Task: estimate the r2SCAN result for Mn2CuZn6 (P6/mmm).
Answer: electronic density of states at the Fermi level N(EF) 0.32 per eV per atom

Q: What does r2SCAN give for BaMg5Cu2 (Immm)?
A: The electronic density of states at the Fermi level N(EF) is 0.68 per eV per atom.

Q: What does r2SCAN give for ScZr2Au3 (Cmmm)?
A: The electronic density of states at the Fermi level N(EF) is 0.63 per eV per atom.

Q: What does r2SCAN give for Ag13Al2 (P-1)?
A: The electronic density of states at the Fermi level N(EF) is 0.26 per eV per atom.

Task: estimate the r2SCAN result for Ca5P9 (Fdd2).
Answer: electronic density of states at the Fermi level N(EF) 0.31 per eV per atom

Q: What does r2SCAN give for SrCaAgGa (Amm2)?
A: The electronic density of states at the Fermi level N(EF) is 0.86 per eV per atom.

Task: estimate the r2SCAN result for PrNiGe3 (Cmmm).
Answer: electronic density of states at the Fermi level N(EF) 0.27 per eV per atom

Task: estimate the r2SCAN result for CaAu2Zn2Ga (P-3m1).
Answer: electronic density of states at the Fermi level N(EF) 0.32 per eV per atom